| formula | symmetry | system | theory | remark | result |
|---|---|---|---|---|---|
| γ-TiAl | P4/mmm | - | HISS | - | lowest optical phonon at the zone centre (negative if imaginary) 287.8 cm⁻¹ |
| Zn3CoN | P4/mmm | [001] axis strained uniaxially by -2% | DFT-r2SCAN | - | lowest optical phonon at the zone centre (negative if imaginary) -132.9 cm⁻¹ |
| BaCa3Zn4Ge4 | C2/m | -1.6% uniaxial strain along [001] | DFT-r2SCAN | - | lowest optical phonon at the zone centre (negative if imaginary) 60.87 cm⁻¹ |
| ordered Mg0.5Cd0.25Zn0.25O | I-42m | (001) in-plane biaxial strain of +1.6% | DFT-PBEsol | - | lowest optical phonon at the zone centre (negative if imaginary) 121.8 cm⁻¹; mean electronic relative permittivity 4.221; long-wavelength refractive index (mean over directions) 2.054 |
| PdF4 | Fdd2 | - | r2SCAN+D3(BJ)-ATM | - | lowest optical phonon at the zone centre (negative if imaginary) 73.08 cm⁻¹; mean electronic relative permittivity 4.100; long-wavelength refractive index (mean over directions) 2.025 |
| YMo2Al4 | I4/mmm | - | DFT-PBEsol | - | lowest optical phonon at the zone centre (negative if imaginary) 124.0 cm⁻¹; resistivity from phonons at 300 K (in the basal plane) 21.17 μΩ cm; resistivity from phonons at 300 K (along c) 31.76 μΩ cm; electron-phonon coupling constant λ 0.274; electrons' mean free path at 300 K 7.477 nm |
| ordered BeZn0.5Cd0.5Te2 | Pc | - | SevenNet-0 (machine-learned potential) | - | lowest optical phonon at the zone centre (negative if imaginary) 39.28 cm⁻¹ |
| ordered Ge0.7Si0.3 | R3m | - | DFT-r2SCAN | - | lowest optical phonon at the zone centre (negative if imaginary) 55.05 cm⁻¹ |
| In2Ga5N4As3 | Cm | - | DFT-r2SCAN | - | lowest optical phonon at the zone centre (negative if imaginary) 57.02 cm⁻¹ |
| Tl3TaS4 | I-43m | - | DFT-r2SCAN | - | lowest optical phonon at the zone centre (negative if imaginary) 25.43 cm⁻¹; mean electronic relative permittivity 6.111; long-wavelength refractive index (mean over directions) 2.472; birefringence (extraordinary less ordinary index) 0.000 |
| ordered Mg0.25Cd0.5Hg0.25Te | P-42m | under 2 GPa | DFT (LDA) | - | lowest optical phonon at the zone centre (negative if imaginary) 15.10 cm⁻¹ |
| Sn4GeSi3 | Pmm2 | - | DFT-PBEsol | - | lowest optical phonon at the zone centre (negative if imaginary) 38.62 cm⁻¹ |
| ScCuIn | F-43m | - | optB88-vdW | - | lowest optical phonon at the zone centre (negative if imaginary) 167.6 cm⁻¹ |
| ordered CdS0.25Se0.25Te0.5 | P-42m | strained +2.25% in shear between [001] and [100] | PET-OMAD-S+D3(BJ) (machine-learned potential) | - | lowest optical phonon at the zone centre (negative if imaginary) 28.37 cm⁻¹ |
| InGaAlP3 | Pmm2 | - | PET-OMat-S (machine-learned potential) | - | lowest optical phonon at the zone centre (negative if imaginary) 56.42 cm⁻¹; mean lattice thermal conductivity at 300 K 26.08 W/(m K); mean lattice thermal conductivity at 300 K with a single isotope of each element 26.31 W/(m K) |
| Li2BaSnO4 | I-42m | - | SevenNet-l3i5 (machine-learned potential) | - | lowest optical phonon at the zone centre (negative if imaginary) 126.2 cm⁻¹ |
| KCdSbCl6 | P312 | (0001) in-plane biaxial strain of -2% | DFT-HSE06 | - | lowest optical phonon at the zone centre (negative if imaginary) 32.77 cm⁻¹ |
| LuNi2Si2 | I4/mmm | - | DFT-r2SCAN | - | lowest optical phonon at the zone centre (negative if imaginary) 138.1 cm⁻¹ |
| chalcopyrite zinc tin nitride | - | - | DFT-PBEsol | - | lowest optical phonon at the zone centre (negative if imaginary) 136.6 cm⁻¹; mean lattice thermal conductivity at 300 K 47.42 W/(m K); lattice thermal conductivity across the c axis at 300 K 46.30 W/(m K); lattice thermal conductivity along the c axis at 300 K 49.66 W/(m K); mean lattice thermal conductivity at 300 K with a single isotope of each element 54.81 W/(m K) |
| Ba2Mg | I4/mmm | on the lattice of Ba2Al | vdW-DF2 | - | lowest optical phonon at the zone centre (negative if imaginary) 60.94 cm⁻¹ |
| Ba2LaRuO6 | R-3 | +2% axial strain along [0001] at fixed cross-section | PET-OMat-S+D3(BJ) (machine-learned potential) | not the ground state | lowest optical phonon at the zone centre (negative if imaginary) -38.75 cm⁻¹ |
| BaCaSnBi | Pmmm | - | DFT-HSE06 | - | lowest optical phonon at the zone centre (negative if imaginary) 44.43 cm⁻¹ |
| La2AgMg | Amm2 | cell parameters taken from Sr2AgMg | DFT-r2SCAN | - | lowest optical phonon at the zone centre (negative if imaginary) 41.64 cm⁻¹ |
| Ir2In2B | Immm | at 4.5 GPa | DFT-PBEsol | - | lowest optical phonon at the zone centre (negative if imaginary) 78.06 cm⁻¹ |